{"compound": "film of Ba2PdF6(100) on SiC(100) [F-43m]", "method": "r2SCAN+rVV10 with HSE06 band edges", "VBO (Ba2PdF6 relative to SiC) [eV]": -1.52, "CBO (Ba2PdF6 relative to SiC) [eV]": 0.277}
{"compound": "I-42m Cu2CdGeTe4(001) on Fm-3m MgO(100), fit 2", "method": "r2SCAN+rVV10 with HSE06 band edges", "VBO (Cu2CdGeTe4 relative to MgO) [eV]": 2.80, "CBO (Cu2CdGeTe4 relative to MgO) [eV]": -3.36}
{"compound": "P-3m1 MgO2H2(0001) on Fm-3m Li2O(111)", "method": "r2SCAN+rVV10 with HSE06 band edges", "VBO (MgO2H2 relative to Li2O) [eV]": -1.34, "CBO (MgO2H2 relative to Li2O) [eV]": -1.46}
{"compound": "film of BP(110) on K2Pt(110)", "method": "r2SCAN+rVV10 with HSE06 band edges", "VBO (BP relative to K2Pt) [eV]": 0.918, "CBO (BP relative to K2Pt) [eV]": 1.04}
{"compound": "film of InSe(0001) [P-6m2] on Sr2Ge(100)", "method": "r2SCAN+rVV10 with HSE06 band edges", "VBO (InSe relative to Sr2Ge) [eV]": -1.24, "CBO (InSe relative to Sr2Ge) [eV]": -0.922}
{"compound": "film of BaMg2Sb2(0001) on trigonal SiO2(01-11)", "method": "r2SCAN+rVV10 with HSE06 band edges", "VBO (BaMg2Sb2 relative to SiO2) [eV]": 4.64, "CBO (BaMg2Sb2 relative to SiO2) [eV]": -2.05}
{"compound": "film of triclinic HfZrO4(101) [baddeleyite (-101)] on AlInN2(110) [wurtzite (10-10)]", "method": "r2SCAN+rVV10 with HSE06 band edges", "VBO (HfZrO4 relative to AlInN2) [eV]": -1.29, "CBO (HfZrO4 relative to AlInN2) [eV]": 1.56}
{"compound": "film of TlBiTe2(0001) on hexagonal MoTe2(0001)", "method": "r2SCAN+rVV10 with HSE06 band edges", "VBO (TlBiTe2 relative to MoTe2) [eV]": 0.679, "CBO (TlBiTe2 relative to MoTe2) [eV]": -0.333}
{"compound": "film of B6O(01-12) on tetragonal HfO2(100)", "method": "r2SCAN+rVV10 with HSE06 band edges", "VBO (B6O relative to HfO2) [eV]": 2.44, "CBO (B6O relative to HfO2) [eV]": -1.06}
{"compound": "film of AlInP2(100) [zincblende (110)] on Cs2HgO2(110)", "method": "r2SCAN+rVV10 with HSE06 band edges", "VBO (AlInP2 relative to Cs2HgO2) [eV]": 0.755, "CBO (AlInP2 relative to Cs2HgO2) [eV]": -0.466}
{"compound": "film of 4H SiC(11-20) on AlGa3N4(010) [wurtzite (11-20)]", "method": "r2SCAN+rVV10 with HSE06 band edges", "VBO (SiC relative to AlGa3N4) [eV]": 1.13, "CBO (SiC relative to AlGa3N4) [eV]": 0.541}
{"compound": "film of Sr4As2O(001) on GaAs(100)", "method": "r2SCAN+rVV10 with HSE06 band edges", "VBO (Sr4As2O relative to GaAs) [eV]": -0.720, "CBO (Sr4As2O relative to GaAs) [eV]": -0.278}
{"compound": "film of PdSe(001) on CaHI(001), fit 2", "method": "r2SCAN+rVV10 with HSE06 band edges", "VBO (PdSe relative to CaHI) [eV]": 1.46, "CBO (PdSe relative to CaHI) [eV]": -1.55}
{"compound": "film of Bi2S3(100) on CuGaSe2(110)", "method": "r2SCAN+rVV10 with HSE06 band edges", "VBO (Bi2S3 relative to CuGaSe2) [eV]": -1.25, "CBO (Bi2S3 relative to CuGaSe2) [eV]": -0.984}
{"compound": "film of ZnSnF6(01-12) on Ba3P2O8(0001)", "method": "r2SCAN+rVV10 with HSE06 band edges", "VBO (ZnSnF6 relative to Ba3P2O8) [eV]": -5.53, "CBO (ZnSnF6 relative to Ba3P2O8) [eV]": -6.27}
{"compound": "film of NdAlO3(10-14) on CdZnTe2(100) [zincblende (110)]", "method": "r2SCAN+rVV10 with HSE06 band edges", "remark": "4f levels left out", "VBO (NdAlO3 relative to CdZnTe2) [eV]": -3.00, "CBO (NdAlO3 relative to CdZnTe2) [eV]": 1.15}
{"compound": "R-3m Bi2Te2Se(0001) on P63/mmc K3As(0001)", "method": "r2SCAN+rVV10 with HSE06 band edges", "VBO (Bi2Te2Se relative to K3As) [eV]": -0.777, "CBO (Bi2Te2Se relative to K3As) [eV]": -1.21}
{"compound": "film of hexagonal CdSe(10-10) on KErTe2(11-20), fit 2", "method": "r2SCAN+rVV10 with HSE06 band edges", "remark": "4f levels left out", "VBO (CdSe relative to KErTe2) [eV]": -1.15, "CBO (CdSe relative to KErTe2) [eV]": -1.34}
{"compound": "film of LiZnP(110) on AlWO4(20-1)", "method": "r2SCAN+rVV10 with HSE06 band edges", "VBO (LiZnP relative to AlWO4) [eV]": 1.63, "CBO (LiZnP relative to AlWO4) [eV]": 1.15}
{"compound": "film of Ba3V2O8(0001) on SrBiO3(011)", "method": "r2SCAN+rVV10 with HSE06 band edges", "VBO (Ba3V2O8 relative to SrBiO3) [eV]": -2.35, "CBO (Ba3V2O8 relative to SrBiO3) [eV]": 1.91}
{"compound": "R3m Ga3PO7(11-20) on P21/c Ag2SiS3(001)", "method": "r2SCAN+rVV10 with HSE06 band edges", "VBO (Ga3PO7 relative to Ag2SiS3) [eV]": -1.80, "CBO (Ga3PO7 relative to Ag2SiS3) [eV]": 1.16}
{"compound": "film of tetragonal HfO2(001) on BaSnO3(100)", "method": "r2SCAN+rVV10 with HSE06 band edges", "VBO (HfO2 relative to BaSnO3) [eV]": -0.954, "CBO (HfO2 relative to BaSnO3) [eV]": 2.77}
{"compound": "film of Rb2TeCl6(100) on LiC(011)", "method": "r2SCAN+rVV10 with HSE06 band edges", "VBO (Rb2TeCl6 relative to LiC) [eV]": 0.372, "CBO (Rb2TeCl6 relative to LiC) [eV]": -1.20}
{"compound": "Pnnm Bi2O2S(021) on R-3m KHoS2(0001)", "method": "r2SCAN+rVV10 with HSE06 band edges", "remark": "4f levels left out", "VBO (Bi2O2S relative to KHoS2) [eV]": -0.723, "CBO (Bi2O2S relative to KHoS2) [eV]": -2.57}
{"compound": "film of SrCaSi(001) on rhombohedral Al2O3(11-23), fit 4", "method": "r2SCAN+rVV10 with HSE06 band edges", "VBO (SrCaSi relative to Al2O3) [eV]": 4.75, "CBO (SrCaSi relative to Al2O3) [eV]": -2.61}
{"compound": "film of MoO3(100) on Ba3In2O6(001)", "method": "r2SCAN+rVV10 with HSE06 band edges", "VBO (MoO3 relative to Ba3In2O6) [eV]": -1.84, "CBO (MoO3 relative to Ba3In2O6) [eV]": -0.751}
{"compound": "P43212 Y2Ge2O7(100) on P-3m1 La2O2Se(0001)", "method": "r2SCAN+rVV10 with HSE06 band edges", "VBO (Y2Ge2O7 relative to La2O2Se) [eV]": -2.89, "CBO (Y2Ge2O7 relative to La2O2Se) [eV]": -0.316}
{"compound": "film of CdTe(100) on Li2AgSb(100), fit 3", "method": "r2SCAN+rVV10 with HSE06 band edges", "VBO (CdTe relative to Li2AgSb) [eV]": -1.79, "CBO (CdTe relative to Li2AgSb) [eV]": -1.16}
{"compound": "film of PbS(100) on AgBr(100)", "method": "r2SCAN+rVV10 with HSE06 band edges", "VBO (PbS relative to AgBr) [eV]": 0.723, "CBO (PbS relative to AgBr) [eV]": -0.777}
{"compound": "film of MgTiO3(0001) on SrGeTeO6(0001)", "method": "r2SCAN+rVV10 with HSE06 band edges", "VBO (MgTiO3 relative to SrGeTeO6) [eV]": 1.78, "CBO (MgTiO3 relative to SrGeTeO6) [eV]": 1.80}
{"compound": "Fm-3m Cs2ZrCl6(100) on C2/c BiVO4(010)", "method": "r2SCAN+rVV10 with HSE06 band edges", "VBO (Cs2ZrCl6 relative to BiVO4) [eV]": 0.374, "CBO (Cs2ZrCl6 relative to BiVO4) [eV]": 2.16}
{"compound": "film of ZnAl2Te4(100) on Zn2SnO4(001) [spinel (100)]", "method": "r2SCAN+rVV10 with HSE06 band edges", "VBO (ZnAl2Te4 relative to Zn2SnO4) [eV]": 1.09, "CBO (ZnAl2Te4 relative to Zn2SnO4) [eV]": 0.469}